Computed values

compound, case, method, remark, result
reaction Co(iPr-amd)2(g) + 2 SiH4(g) → CoSi2(s) + 2 CH3CCH(g) + 4 CH3CN(g) + C2H4(g) + 9 H2(g), "iPr-amd: N,N'-diisopropylacetamidinate", RPBE//rev-vdW-DF2, "this method missed its lab check, putting depositions too far uphill", reaction energy without zero-point or thermal corrections 6.62 eV; ΔG at 200 °C with each gas at 1 bar -4.15 eV; ΔG at 300 °C with each gas at 1 bar -6.02 eV; ΔG at 400 °C with each gas at 1 bar -7.91 eV
Si-Si oxidation in SiH(SiH3)2-SiH3 (Si cluster model) by aqueous H2O2 + HF, "3 extra waters included explicitly, relative to the preassociated etchant at 1 M, multistep oxidation path", B3LYP-D4/C-PCM, this method missed its lab check, ΔG at 25 °C from the lower to the upper of the two points defining the ωB97M-V barrier 123.7 kJ/mol
bare Cu2O(111), "ordered monolayer of the thiol C12H26S (R-SH → RS* + H*, R = dodecyl, H* on a surface anion), 4.84 molecules per nm², 3 per cell", optB88-vdW on rev-vdW-DF2 geometries, "this kind of calculation missed its lab check; such changes were mostly too negative; a non-stoichiometric surface may be more stable; the molecules pull a cation off the surface, and may etch it", Φ_coated − Φ_uncoated (step in E_vac at zero band bending) -1.46 eV
Ag adatom on free-standing graphene with a tetravacancy (one C and its three nearest neighbours removed), -, RPBE on r2SCAN+rVV10 geometries, the same calculation in r2SCAN+rVV10 missed its lab check, "E_bind at the most favourable binding site, free-atom reference, positive when bound -0.55 eV; energy at the top of the pass-through barrier, relative to the atom far from the sheet 0.02 eV; energy of the lowest-energy site referenced to the adatom on the pristine sheet 0.31 eV; energy at the through-sheet saddle point with respect to an adatom on the defect-free sheet -0.22 eV"